the cleavage of the Si–O bond by aqueous OH⁻ in the Si(OH)2F-OSiH3 cluster model of SiO2 (4 additional explicit water molecules, 1 M etchant, associative mechanism) was studied in ωB97M-V/C-PCM//B3LYP-D4 (remark: this method missed its lab check; the change with temperature is unreliable), where its common logarithm of the transition-state theory (TST) rate per bond per second in 1 molar etchant at 80 °C equals 5.1. an MFM capacitor at 0 V (ferroelectric: Pca21 Hf0.5Zr0.5O2 (111), both electrodes: Ir (111)) (6 cation planes thick, ordered alloy, fcc Ir strained to fit the film, abrupt single-domain model, polarization counted from cubic fluorite, polarized from bottom to top, with one O vacancy just under cation plane 3 from the bottom (by its place in the cubic fluorite), on a site that is threefold in the bulk, one per 45 Å², neutral cell, planes counted from the interface that the polarization points away from) was studied in r²SCAN+rVV10 (remark: not checked against measurements), where its mean QTAIM charge of the cations in cation plane 1 equals 2.57 e, its mean QTAIM charge of the cations in cation plane 2 equals 2.66 e, its mean QTAIM charge of the cations in cation plane 3 equals 2.64 e, its mean QTAIM charge of the cations in cation plane 4 equals 2.67 e, its mean QTAIM charge of the cations in cation plane 5 equals 2.67 e and its mean QTAIM charge of the cations in cation plane 6 equals 2.52 e. Nb on Hf's site near the interface of monoclinic HfO2(001) on amorphous SiO2 (m-HfO2, 1.0 Å from interface 2, 7×O coordination) was studied in TASK (remark: one site in one model; shallow levels aren't counted), where its stable charge state with the Fermi level at the VBM of monoclinic HfO2 equals 1 e and its q_stable (EF at CBM of m-HfO2) equals -1 e. Within DFT (r2SCAN), the Pt_i defect in rhombohedral BaTiO3 [R3m, #160] (remark: this charge state isn't settled) is found to have a platinum Bader net charge at a total defect charge of +6 of 1.26 e. Hf on Si's site next to interstitial Li in alpha-quartz SiO2 [P3221] (charge 0, spin 1/2, about C2 symmetry, nucleus: O with 2 Si at 1.62 to 1.63 Å, 3.49 Å from the atom with the most spin, mean of 2 alike) was studied in hybrid DFT (HSE06) (remark: this charge is never the stable one), where its isotropic ¹⁷O HFCC equals -6.00 MHz, its axial component of the ¹⁷O hyperfine tensor, (A∥ − A_iso)/2 equals -0.74 MHz, its ¹⁷O CQ equals -5.49 MHz, its quadrupole asymmetry parameter equals 0.12, its spin density integrated over the atom's Voronoi cell equals 0.011 electrons and its atomic s spin population ρs (PAW sphere) equals 0.001 electrons. Within rev-vdW-DF2, the band of the Ru-C stretch of C bonded to O and Ru (one mode per cell) at the reacting site after the step Ni(CO)4 → Ni(CO)3* + CO* on bare ruthenium (0001) substrate (slab model with a cell area of 1.0 nm²) (remark: not checked against measurements; the product may have lower forms) is found to have an infrared intensity per cell for polarization perpendicular to the surface of 2.0 km/mol. Within r²SCAN + harmonic transition-state theory, a regular silicon–oxygen bond near the interface of SiO2 on Si0.5Ge0.5(001) strained to silicon (0.6 Å into the Si0.5Ge0.5 from interface 1, total charge 0, reaction: Si-O + H2O → Si-OH + H-O) (remark: one path at one site in one model; only H's modes are counted; no tunnelling; not checked against measurements) is found to have a kf,H/kf,D at 125 °C of 3.9, a kf,H/kf,D at 400 °C of 2.5, a H/D KIE for the reverse step at 125 °C of 3.5 and a H/D KIE for the reverse step at 400 °C of 2.3. aqueous cleavage of the Si-C bond of Si(OH)F2-CH2SiH3 (a cluster model of SiC or SiCO) by two HF molecules (3 explicit H2O added, c(etchant) = 1 mol/L, etchant parts already associated, a second alternative to the lowest path, associative) was studied in ωB97M-V/C-PCM//B3LYP-D4 (remark: this method missed its lab check), where its activation free energy at 25 °C (largest rise from the reactants or any earlier minimum) equals 152.8 kJ/mol. An I atom (bonded to Zr of the surface; accepting an H bond from O) of reacted HI (split into I (on Zr) and H (on O)) on clean (-111) face of ZrO2 in the monoclinic phase (surface concentration Γ = 0.75 nm⁻²) was studied in r²SCAN ΔSCF on r²SCAN+rVV10 geometries (remark: not checked against measurements; other products may be lower), where its I 3d5/2 core-level shift (CLS) from the line of I bound to H in gas-phase HI equals -3.56 eV, its I 3d5/2 binding-energy shift excluding final-state relaxation, relative to I bound to H in gaseous HI equals -1.27 eV and its core-hole screening part of the I 3d5/2 CLS relative to I bonded to H in an isolated HI molecule equals -2.29 eV. The 12 non-hydroxyl O atoms (those within 4 Å of the defect) at interstitial H (charge -1; as a hydroxyl; nearest metals Ga at 2.4 Å, In at 2.7 Å, In at 2.8 Å, Ga at 2.8 Å and In at 3.0 Å) in amorphous indium gallium oxide with an atomic In:Ga ratio of 2:1 was studied in DFT (r2SCAN) (remark: not checked against measurements; a learned potential made the glass; it may ionize in a larger cell; metals trap two of the electrons, and in HSE06 such forms are almost never as stable as charge +1; without the cell's charged background, about 0.2 eV higher per unit of positive charge), where its average defect-induced change in the initial-state O 1s binding energy of the same atoms equals -0.18 eV. Within HSE06//r²SCAN+rVV10, the reaction HF(g) → HF(surface, split or whole) on GaN(0001), with OH on three in four of the top Ga atoms and H2O on the rest, after adsorbing 7.6 HF per nm² (1.05 nm² cell) (remark: not checked against measurements; a rebuilt layer, which a real surface needn't reach; the polar slab has an unscreened field; the starting surface has a lower form) is found to have a mean energy change of the reaction on going from zero to this coverage of -1.12 eV. Within HSE06 on r²SCAN geometries, Sb-doped AlN (P63mc, 2.78% of N sites substituted, 1.3×10²¹ cm⁻³) (periodic neutral impurities, r2SCAN lattice of the undoped host, spin-orbit coupling neglected) (remark: not checked against measurements) is found to have a number of free charge carriers in the host bands per impurity atom of 0.00 and a theoretical undoped host band gap of 5.582 eV. Within RPBE//r²SCAN+rVV10, the reaction O-H* + SiH3(NiPr2) → O-SiH3* + HNiPr2 (first ligand exchange) on a-Al2O3 with 7.2 OH/nm² (1.11 nm² simulation cell) (remark: r2SCAN+rVV10 missed its lab check on barriers; one patch of a glass that a learned potential made) is found to have an energy barrier measured from the adsorbed state of 0.52 eV, a ΔE‡ measured from the infinitely separated reactants of 0.89 eV, a reverse barrier from the adsorbed products of 0.68 eV and an energetic span δE, max(Ej − Ei) with state j after state i, desorption included of 0.89 eV. An O atom (bonded to 2 In and 1 Ga; 3.88 Å from the defect) at interstitial H (charge -1; as a hydroxyl; nearest metals In at 2.6 Å, Zn at 2.8 Å, In at 2.8 Å, In at 2.9 Å and In at 3.0 Å) in amorphous In-Ga-Zn-O (In:Ga:Zn = 3:1:1) was studied in DFT (r2SCAN) (remark: not checked against measurements; a learned potential made the glass; it may ionize in a larger cell; metals trap two of the electrons, and in HSE06 such forms are almost never as stable as charge +1; includes a lasting rearrangement of the glass; without the cell's charged background, about 0.2 eV higher per unit of positive charge; with the core hole its sign may differ), where its initial-state oxygen 1s core-electron binding energy minus its mean value in the film without defects equals -0.36 eV and its initial-state O 1s core-level binding energy shift relative to the same atom in the defect-free structure equals -0.08 eV. The N_P–P_In pair in cubic InP [F-43m, #216] (charge +1, spin 1/2, about C3v symmetry, nucleus: P with 1 P at 2.26 Å and 3 In at 2.61 to 2.65 Å, 4.57 Å from the atom with the most spin, mean of 3 alike) was studied in PBEsol on HSE06 geometries (remark: this charge is never the stable one; the isotropic part lacks core polarization; in a test radical the isotropic part was over 25% off the all-electron value), where its A_iso(³¹P) equals 10.6 MHz and its ³¹P anisotropic hyperfine coupling constant b (A∥ = a + 2b) equals 7.73 MHz. Ti on Hf's site next to Zr on Hf's site in HfO2 [Pca21] (charge +1, spin 1/2, about C1 symmetry, nucleus: Hf with 7 O at 2.03 to 2.26 Å, 2.26 Å from the atom with the most spin) was studied in PBEsol on HSE06 geometries (remark: hardly checked against measurements for such a metal; a lower, rearranged state exists; the electron may be partly the host's own; the isotropic part lacks core polarization), where its isotropic hyperfine coupling constant of ¹⁷⁷Hf equals -7.34 MHz and its ¹⁷⁷Hf anisotropic hyperfine parameter b (A∥ = a + 2b) equals 0.44 MHz. Within r²SCAN+rVV10, the reaction La-O + H2 → La-H + H-O of one molecule with one La-O bond in La2Si2O7 glass (single typical site, bond length 2.64 Å, first shell of target La: 8 O, of leaving O: 1 Si and 3 La, angles to the bond at O: 94°, 98°, 113°) (remark: a learned potential made the glass; the attacked bond doesn't fully break) is found to have a theoretical HOMO–LUMO gap of the transition-state cell at Γ of 3.96 eV and a theoretical supercell band gap at Γ in the product state of 3.85 eV. The band of the bend of CH bonded to two C and Ir (mixed with the C-C stretch of CH bonded to two C and Ir; the 2nd highest in wavenumber of 5 such; 2 modes per cell) at the reacting site before the step C5H5* + H* → CpH (earlier: CpH dissociates at a bond to H) on bare iridium (111) substrate (slab model with a cell area of 1.0 nm²) was studied in DFT-PBEsol (remark: such values missed their lab check in r2SCAN+rVV10), where its intensity-weighted ⟨ν̃_harm⟩ equals 1225 cm^-1. the gas-phase reaction [InMe2F]2 → 2 InMe2F was studied in a collision-limit estimate on r²SCAN-D4//PBE0-D3(BJ) (remark: not checked against measurements), where its log10 of an upper bound on the high-pressure rate constant in s⁻¹ at 200 °C equals -2.6 and its log10 of an upper bound on the high-pressure rate constant in s⁻¹ at 300 °C equals 1.2. Within DFT (r2SCAN), an H atom (neighbours Zn at 1.65 Å (which has 3 O), In at 1.90 Å (5 O); nearest O at 2.66 and 2.86 Å) at an O vacancy holding two H (charge 0; as two H on metals; the missing O was bonded to 2 In and 1 Zn; nearest metals Zn at 2.0 Å, In at 2.2 Å, In at 2.5 Å, Zn at 2.7 Å and In at 3.5 Å) in amorphous indium zinc oxide with an atomic In:Zn ratio of 5:1 (remark: such values missed their lab check, which had only other elements; a learned potential made the glass; includes a lasting rearrangement of the glass) is found to have a ²H quadrupolar coupling constant (C_Q) of 0.058 MHz and a η (EFG) of 0.49. the gas-phase ligand exchange BH2Br + SiH4 → BH3 + SiH3Br was studied in transition-state theory with Eckart tunneling on ωB97M-V//ωB97X-D3(BJ) (remark: not checked against measurements), where its log₁₀ of the rate coefficient in cm³ molecule⁻¹ s⁻¹ at 100 °C in the high-pressure limit equals -20.1, its log₁₀ of the rate coefficient in cm³ molecule⁻¹ s⁻¹ at 200 °C in the high-pressure limit equals -18.6, its log₁₀ of the rate coefficient in cm³ molecule⁻¹ s⁻¹ at 300 °C in the high-pressure limit equals -17.5 and its log₁₀ of the rate coefficient in cm³ molecule⁻¹ s⁻¹ at 400 °C in the high-pressure limit equals -16.7. Within PBEsol on r²SCAN geometries, migration of the Mg interstitial in NbB2 [P6/mmm, #191] (remark: not checked against measurements) is found to have a barrier to migration parallel to the (001) plane of 2.54 eV, a 3D migration barrier of 2.75 eV, a solution energy at the highest saddle point, relative to bulk Mg of 12.37 eV, an E_int − E_min, with E_int for the true interstitial and E_min for the lowest-energy form, on a host site of 2.60 eV and a migration barrier for purely interstitial diffusion, without occupying a host lattice site of -0.03 eV. Within r²SCAN on r²SCAN+rVV10 geometries, intact adsorbed EtOH on partially F-terminated AlN(0001) (three F to every four top Al atoms) (surface concentration Γ = 1.00 nm⁻²) (remark: the slab has an unscreened polarization field; a bond of the surface opens) is found to have a ΔVL on adsorption with respect to the adsorbate-free substrate of -0.33 eV. Cl on C's site next to Sc on Si's site in 4H-SiC [P63mc] (4H polytype, charge +1, spin 1/2, on the quasi-cubic site of C and the quasi-cubic site of Si, about Cs symmetry, nucleus: Si with 4 C at 1.87 to 1.90 Å, 3.15 Å from the atom with the most spin, mean of 2 alike) was studied in r²SCAN on HSE06 geometries, where its spin density integrated over the atom's Voronoi cell equals 0.018 electrons. The La_Ge defect in zinc-blende Ge0.5Si0.5 [F-43m, #216] (ordered supercell, defect charge -1, La displaced from the lattice site, akin to a vacancy–interstitial complex) was studied in PBEsol (partly with r²SCAN force constants) + T-matrix (remark: not checked against measurements; from a small supercell, whose images affect the defect strongly; the real, disordered material conducts heat much less well; rough, as an atom is too loosely held to be harmonic), where its lowest-lying phonon scattering resonance frequency, phase-shift derived, sharp or broad equals 0.77 THz. LiIr3 [Imm2, #44] was studied in r²SCAN with spin–orbit coupling (remark: not checked against measurements), where its Sharvin conductance per unit area through the (111) plane equals 1.02 ×10¹⁵ S/m² and its ballistic conductance per area, mean over all planes equals 0.885 ×10¹⁵ S/m². Within r²SCAN+rVV10, a free-standing (110) film of 4 cation layers cut from rutile (P42/mnm) SnO2 (2×1 cell, with 2 × (O added as a peroxide) on each face per 43 Å² cell) (remark: not checked against measurements) is found to have a cation interlayer distance d_1,2, counted from the surface and averaged over the two sides of the slab of 3.334 Å and a cation interlayer distance d_2,3, counted from the surface and averaged over the two sides of the slab of 3.358 Å. the reaction Ni(CO)* → Ni* + CO* on Si-terminated NiSi2(111) precovered with 15.6 Ni per nm² (periodic surface cell of 1.15 square nanometres) was studied in optB88-vdW//rev-vdW-DF2 (remark: the same calculation in rev-vdW-DF2 missed its lab check on clean surfaces' barriers; the clean surface's value is doubtful), where its ETS(covered) − ETS(clean), both relative to the gas phase equals 0.13 eV. Within rev-vdW-DF2, the CH3C(CH2)(CH3)NH2* + O* → CH3C(CH)(CH3)NH2* + OH* step on the (110) surface of W (remark: this method missed its lab check) is found to have a barrier height from the separately adsorbed reactants of 1.32 eV. Within rev-vdW-DF2, dissociation of adsorbed Al(CH3)2ClI into Al(CH3)2Cl* and I* on Al-terminated ZrAl3(110) (D0₂₃ structure) (remark: this method missed its lab check; the saddle is mainly another motion than the bond's breaking) is found to have a transition-state energy relative to the adsorbed reactant of 0.37 eV. Within RPBE//rev-vdW-DF2, the loss of one H atom from adsorbed SiH4 to the Mo(321) surface, leaving SiH3* and H*, at a fluorine precoverage of 10.8 atoms per nm² (periodic surface cell of 1.11 square nanometres) (remark: the layer rearranges into a higher form than its reference, and a lower one may exist; the saddle has no imaginary mode on a rigid slab) is found to have a reverse barrier referenced to the products adsorbed separately of 0.32 eV. Within ωB97M-V/SMD//B3LYP-D4, the first transition state in the aqueous oxidation of the Ge-Si bond of Ge(OH)2-Si on an edge of a ten-atom cage cut from silicon and capped with H, as on a (100) face, with Si elsewhere (a cluster model of SiGe) by HO2⁻ (3 further explicit waters, etchant at 1 mol/L, multistep oxidation; at this point: Si-O forms) is found to have a Ge–Si(leaving group) Wiberg bond index of 0.90, an IAO partial charge of the central Ge of 0.90 e and an IAO charge on the leaving Si of 0.12 e.